Computed values

1. glassy InGaZnO$_{4}$, In atom (neighbours O at 2.04, 2.11 and 2.12 Å; H at 1.71 Å; nearest metal In at 3.23 Å; 1.71 Å from the defect) at an O vacancy holding one H (charge -1; as H on metal; the missing O was bonded to 3 In and 1 Zn; nearest metals Zn at 1.6 Å, In at 1.9 Å, In at 2.4 Å, In at 2.4 Å and Ga at 3.5 Å): r2SCAN ΔSCF (remark: not checked against measurements; a learned potential made the glass; metals trap two of the electrons, and in HSE06 such forms are almost never as stable as charge +1; without the cell's charged background, about 0.2 eV higher per unit of positive charge) core-level In 3d binding-energy shift (relative to its element's mean in the defect-free film) 0.11 eV